DFT results

- decomposition of chemisorbed or physisorbed Al(CH3)Cl to surface-bound Al(CH3) and Cl on Al/Ni-terminated NiAl(110): rev-vdW-DF2 (remark: this method missed its lab check; no saddle was found on the path) top of the proposed energy profile, referenced to the adsorbed reactant 0.40 eV